{"compound": "diffusion of the interstitial Cu in bulk rock-salt TiN", "method": "RPBE", "remark": "not checked against measurements", "migration barrier [eV]": 1.08}
{"compound": "interstitial O in amorphous In-Ga-Zn oxide (In:Ga:Zn = 4:1:1)", "system": "charge 0, as a peroxide ion, with O bonded to In at 2.21 Å, In at 2.24 Å, and O bonded to In at 2.16 Å, In at 2.19 Å, In at 2.36 Å", "method": "DFT (r2SCAN)", "remark": "a learned potential made the glass", "O-O bond length [Å]": 1.515, "highest harmonic wavenumber of the defect's atoms, with the host held [cm-1]": 838, "mean Bader charge of that O [e]": -0.73}
{"compound": "an extra Zn atom in organosilicate glass (SiCOH) with two methyl groups to three Si", "system": "mean over cells' lowest sites", "method": "r2SCAN+rVV10 on r2SCAN geometries", "remark": "not checked against measurements; the glass is a bond-switching model", "transition level above valence band (+2/+1) [eV]": 2.09, "transition level above valence band (+1/0) [eV]": 2.12}
{"compound": "wurtzite AlN", "space_group": "P63mc", "system": "P on Al's site, charge -3, spin 1/2, about C1 symmetry, nucleus: Al with 4 N at 1.85 to 1.90 Å, 5.64 Å from the atom with the most spin", "method": "hybrid DFT (HSE06)", "remark": "this charge is never the stable one; rough, as it's sensitive to the k-mesh; the isotropic part lacks core polarization", "principal ²⁷Al hyperfine value (smallest in size) [MHz]": 8.98, "principal ²⁷Al hyperfine value (middle in size) [MHz]": 9.41, "principal ²⁷Al hyperfine value (largest in size) [MHz]": 10.0}
{"compound": "bare amorphous InGaZnO4", "system": "S atom (in SH; bonded to H, and to 2 Zn of the surface) of reacted H2S (split into SH (on Zn) and H (on O)), coverage 0.86 per nm²", "method": "PBEsol ΔSCF on r2SCAN+rVV10 geometries", "remark": "its lab check passed, but had no case like this; one small patch, and a learned potential made the glass; other products may be lower", "core-level S 2p3/2 binding energy (from the vacuum level of the adsorbate-free surface, calibrated to one measured line) [eV]": 168.64}
{"compound": "cubic Al", "space_group": "Fm-3m", "system": "vacancy-trapped oxygen, O next to 3 Al, including the vacancy's formation, O taken from O2 gas", "method": "r2SCAN+rVV10 on rescaled r2SCAN geometries", "remark": "not checked against measurements", "solution energy (without zero-point energy) [eV]": -2.94, "solution energy (with zero-point energy from r2SCAN) [eV]": -2.90}
{"compound": "gas-phase reaction CoCp(CO)2 + HF → CoF(CO)2 + CpH", "method": "ωB97M(2)//PBE0-D3(BJ)", "remark": "not checked against measurements; far from the other functionals; a ground state's spin is unsure", "reaction enthalpy at 298 K [kJ/mol]": 305.1}
{"compound": "third transition state of H3PO4 attack on the silicon nitride model cluster Si(OH)3-NHSiF3 in aqueous solution (Si–N cleavage pathway)", "system": "3 further explicit waters, etchant at 1 mol/L, associative path; at this point: H transfer", "method": "B3LYP-D4/C-PCM", "Si-N distance (bond to the leaving group) [Å]": 1.912, "magnitude of the imaginary frequency [cm-1]": 985}